Formula & Space group & Case & Theory & Remark & Result \\
\hline
3C-carborundum & - & Rh on the Si site (Rh$_{\mathrm{Si}}$), 3C polytype, charge -1, spin 1, about Cs symmetry, nucleus: C with 4 Si at 1.88 to 1.90 Å, 4.76 Å from the atom with the most spin, mean of 4 alike, the lower in isotropic coupling's size of 2 such & r2SCAN on HSE06 geometries & the ground state is unsure; in a test radical the isotropic part was over 25% off the all-electron value & carbon-13 contact hyperfine coupling 6.72 MHz; ¹³C anisotropic hyperfine parameter b (A∥ = a + 2b) 0.35 MHz \\
C & Fd-3m & Ti on C's site, charge +1, spin 1/2, about C1 symmetry, nucleus: C with 4 C at 1.52 to 1.55 Å, 3.91 Å from the atom with the most spin & PBEsol on HSE06 geometries & - & carbon-13 contact hyperfine coupling 1.64 MHz; ¹³C anisotropic hyperfine parameter b (A∥ = a + 2b) 2.09 MHz; ∫(ρ↑ − ρ↓) dV over the atom's Voronoi cell 0.013 electrons \\